Calculated properties

## [Cu(C5H7O2)2]⁻ dissolved in water, trigonal planar, singlet, ligand bound by 1 C and 2 carbonyl O; ligand, in any protonation state: acetylacetonate
B3LYP-D4/C-PCM with 12 explicit outer waters results
d_mean(Cu–O_carbonyl): 2.019 Å
average Cu–C(ligand) bond length: 2.049 Å
nHB donated to outer-shell waters: 0.00
hydrogen-bond number NHB (donor: outer waters, acceptor: solute): 8